Computed values

Task: estimate the rev-vdW-DF2 result for NiO (Fm-3m) (-0.75% biaxial strain in the (001) plane) (remark: not the ground state).
Answer: net magnetic moment μ 0.52 μB per atom